First-principles data

1. ferroelectric Bi2O9SrTa2, P(O), substitutional site 8b, coordination number 1 with Ta ligands, mean bond length at the site 1.89 Å: DFT-r2SCAN Q_Bader(P), q = +7 3.89 e, Q_Bader(P), q = -1 -1.16 e